Simulation summary

compound; space group; theory; formation energy per atom [eV/atom]
yttrium ruthenium palladium silicide YRuPdSi2; #119; PET-OMat-S (machine-learned potential); -0.91
IrCuAl6; P4/mmm; MACE-MPA-0 (machine-learned potential); -0.27